DFT results

formula; space group; system; functional; result
YbRh2Si2; I4/mmm; neutral Rh vacancy, 25-atom cell; r2SCAN; "mean outward shift of the defect site's first shell of neighbours -0.155 Å; largest shift of a host atom 0.166 Å"
Ti6C2NO3; C2/m, monoclinic; V_{O}[0] center (site 2 of 2), 36 atoms/cell; r2SCAN; "mean outward shift of the defect site's first shell of neighbours -0.001 Å; largest shift of a host atom 0.061 Å"
AgZn4; I4/mmm, tetragonal; V_{Ag}[0] center, 25 atoms/cell; r2SCAN; "mean outward shift of the defect site's first shell of neighbours -0.075 Å; largest shift of a host atom 0.126 Å"
BeZnSn2As4; I-42m, tetragonal; V_{Sn}[0] center, 32 atoms/cell; r2SCAN; "mean outward shift of the defect site's first shell of neighbours -0.136 Å; largest shift of a host atom 0.139 Å"
Cs2Al2P2O9; P-1; neutral Al vacancy, 45-atom cell; r2SCAN; "mean outward shift of the defect site's first shell of neighbours 0.378 Å; largest shift of a host atom 0.635 Å"
Ir7Ga; Fm-3m, cubic; V_{Ga}[0] center, 32 atoms/cell; r2SCAN; "mean outward shift of the defect site's first shell of neighbours -0.039 Å; largest shift of a host atom 0.039 Å"
MoPt9Cu2; P4/mmm; neutral Pt-on-Cu antisite, 48-atom cell; r2SCAN; "mean outward shift of the defect site's first shell of neighbours 0.028 Å; largest shift of a host atom 0.038 Å"
CaScCu2Ge2; P-3m1, trigonal; Cu_{Sc}[0] center, 24 atoms/cell; r2SCAN; "mean outward shift of the defect site's first shell of neighbours -0.057 Å; largest shift of a host atom 0.125 Å"
ordered W0.75Mo0.25S0.5Se1.5; Cm, monoclinic; Se_{S}[0] center, 24 atoms/cell; r²SCAN+D3(BJ); "mean outward shift of the defect site's first shell of neighbours 0.023 Å; largest shift of a host atom 0.025 Å"
MgCe2Si2; P4/mbm, tetragonal; V_{Mg}[0] center, 30 atoms/cell; PBEsol; "mean outward shift of the defect site's first shell of neighbours 0.063 Å; largest shift of a host atom 0.087 Å"
ordered GeS0.25Te0.75; Cm, monoclinic; V_{S}[0] center (site 1 of 2), 32 atoms/cell; HSE06; "mean outward shift of the defect site's first shell of neighbours -0.057 Å; largest shift of a host atom 0.952 Å"
Ir5Ge7; I4mm, tetragonal; V_{Ge}[0] center (site 1 of 3), 36 atoms/cell; r2SCAN; "mean outward shift of the defect site's first shell of neighbours 0.064 Å; largest shift of a host atom 0.238 Å"
W2Mo3AlN6; P3m1, trigonal; V_{W}[0] center (site 1 of 2), 48 atoms/cell; r2SCAN; "mean outward shift of the defect site's first shell of neighbours 0.072 Å; largest shift of a host atom 0.407 Å"
RbAmCO5; P63/mmc, hexagonal; V_{O}[0] center (3-fold site), 48 atoms/cell; PBEsol; "mean outward shift of the defect site's first shell of neighbours -0.129 Å; largest shift of a host atom 0.129 Å"
MgLaAgSi2; I-4m2, tetragonal; Ag_{La}[0] center, 25 atoms/cell; r2SCAN; "mean outward shift of the defect site's first shell of neighbours -0.008 Å; largest shift of a host atom 0.177 Å"
IrRh2Zn; I-4m2, tetragonal; Rh_{Zn}[0] center, 32 atoms/cell; r2SCAN; "mean outward shift of the defect site's first shell of neighbours -0.004 Å; largest shift of a host atom 0.017 Å"
Ti3TaPt2Al6; Imm2, orthorhombic; V_{Al}[0] center (site 2 of 6), 24 atoms/cell; r2SCAN; "mean outward shift of the defect site's first shell of neighbours -0.019 Å; largest shift of a host atom 0.212 Å"
NiAl5; I4/mcm, tetragonal; V_{Ni}[0] center, 48 atoms/cell; r2SCAN; "mean outward shift of the defect site's first shell of neighbours -0.012 Å; largest shift of a host atom 0.051 Å"
K2Ca2SbBi; P4mm, tetragonal; Sb_{Bi}[0] center, 24 atoms/cell; r2SCAN; "mean outward shift of the defect site's first shell of neighbours -0.015 Å; largest shift of a host atom 0.055 Å"
Li2MnTeO6; C2, monoclinic; V_{O}[0] center (site 2 of 3), 30 atoms/cell; r2SCAN; mean outward shift of the defect site's first shell of neighbours 0.265 Å
Zr2Sn; I4/mmm; neutral Sn vacancy, 27-atom cell; r2SCAN; "mean outward shift of the defect site's first shell of neighbours -0.016 Å; largest shift of a host atom 0.213 Å"
Y3Sc4N7; R-3m, rhombohedral; Y_{Sc}[0] center (site 1 of 2), 42 atoms/cell; r2SCAN; "mean outward shift of the defect site's first shell of neighbours 0.070 Å; largest shift of a host atom 0.076 Å"
Au5Cu7; C2/m, monoclinic; V_{Cu}[0] center (site 1 of 4), 36 atoms/cell; r2SCAN; "mean outward shift of the defect site's first shell of neighbours -0.032 Å; largest shift of a host atom 0.154 Å"
ordered ZnS0.25Se0.5Te0.25; I-4, tetragonal; Zn_{S}[0] center, 32 atoms/cell; r2SCAN; "mean outward shift of the defect site's first shell of neighbours 0.107 Å; largest shift of a host atom 0.154 Å"
ZrTi4NbN6; P2/m, monoclinic; V_{Ti}[0] center (site 1 of 2), 24 atoms/cell; r2SCAN; "mean outward shift of the defect site's first shell of neighbours 0.079 Å; largest shift of a host atom 0.152 Å"
Li5NbO5; C2/c; neutral Li vacancy (site 1 of 3), 44-atom cell; r2SCAN; "mean outward shift of the defect site's first shell of neighbours 0.078 Å; largest shift of a host atom 0.217 Å"
Ba2Sc2Sb2P; I4/mmm, tetragonal; P_{Sb}[0] center, 35 atoms/cell; r2SCAN; "mean outward shift of the defect site's first shell of neighbours -0.242 Å; largest shift of a host atom 0.243 Å"
Zr3Ni4Si2; P31m, trigonal; Ni_{Zr}[0] center, 27 atoms/cell; r2SCAN; "mean outward shift of the defect site's first shell of neighbours -0.053 Å; largest shift of a host atom 0.363 Å"
Ba2SrB2O6; C2/m, monoclinic; V_{B}[0] center, 33 atoms/cell; r2SCAN; "mean outward shift of the defect site's first shell of neighbours -0.066 Å; largest shift of a host atom 0.252 Å"
Pd2Ge; I4/mmm; neutral Ge vacancy, 24-atom cell; r2SCAN; "mean outward shift of the defect site's first shell of neighbours -0.041 Å; largest shift of a host atom 0.041 Å"
TiAg2Cu3Al4; Cm, monoclinic; V_{Ag}[0] center (13-fold site), 30 atoms/cell; PBEsol; "mean outward shift of the defect site's first shell of neighbours -0.105 Å; largest shift of a host atom 0.411 Å"
TiPdIn; P63/mmc, hexagonal; In_{Ti}[0] center, 36 atoms/cell; r2SCAN; "mean outward shift of the defect site's first shell of neighbours 0.046 Å; largest shift of a host atom 0.225 Å"